formula; symmetry; method; permittivity at 633 nm (ε1); permittivity at 633 nm (ε2)
orthorhombic SrCuAs₂; No. 63; DFT (r2SCAN); 1.1; 6.8
tetragonal Ti₂NbRu; No. 123; DFT (r2SCAN); 5.6; 24